monoclinic hafnium oxide, Au_i defect, charge +2, spin 1/2, about Ci symmetry, nucleus: Hf with 7 O at 2.02 to 2.32 Å, 3.32 Å from the atom with the most spin, mean of 2 alike by HSE06 (remark: hardly checked against measurements for such a metal; this charge is never the stable one; the isotropic part lacks core polarization) -> A_iso(¹⁷⁷Hf) -3.38 MHz, ¹⁷⁷Hf anisotropic hyperfine parameter b (A∥ = a + 2b) -0.11 MHz